Simulation summary

When neutral hafnium on the rhodium site in Hf₃Rh₃Ni₂B (#189) (27-atom cell) is calculated with HSE06, the density of states within about 0.4 eV of the Fermi energy is 0.259 states/eV per atom. When In₂Ga₂B₄As₅P₃ (#1) is calculated with HSE06 (remark: doubtful: it includes the strain energy of another functional's geometry), the InGaB₂As₄–InGaB₂P₄ mixing energy (Cm endmembers as reference) is -1.851 meV per atom.